{"compound": "IrO₃", "space_group": "R3̄c", "method": "DFT (r2SCAN)", "modulus of elasticity in shear [GPa]": 102, "modulus of elasticity in tension [GPa]": 244, "Poisson's ratio σ": 0.19, "ρ [g/cm³]": 9.37, "bulk modulus under hydrostatic loading [GPa]": 130, "Ranganathan–Ostoja-Starzewski anisotropy index": 1.5}
{"compound": "Mg₄IrPdIn₂", "space_group": "P6̄m2", "method": "DFT (r2SCAN)", "modulus of elasticity in shear [GPa]": 28.6, "modulus of elasticity in tension [GPa]": 77.0, "Poisson's ratio σ": 0.35, "ρ [g/cm³]": 6.65, "bulk modulus under hydrostatic loading [GPa]": 82.0, "Ranganathan–Ostoja-Starzewski anisotropy index": 0.77}